non-crystalline SiO2 with 4.1 surface OH groups per square nanometer, HfCl4 adsorbed on a full inhibitor layer of acetic acid (bound by AcOH + OH* → C2H3O2* + H2O; 3.4 per nm²), less one molecule per cell,, 1.45 nm² surface unit cell | transition-state theory on r2SCAN+rVV10 (remark: not checked against measurements; one patch of a glass that a learned potential made; the slab has a lower form; with estimated vibrations) | molecular desorption activation energy from the local Arrhenius slope at 250 °C 1.26 eV | log10(ν_des / s⁻¹) for desorption of the intact molecule at 250 °C 17.7 | log10 of the rate coefficient for molecular desorption in s⁻¹ at 150 °C 2.7 | log10 of the rate coefficient for molecular desorption in s⁻¹ at 250 °C 5.5 | log10 of the rate coefficient for molecular desorption in s⁻¹ at 350 °C 7.5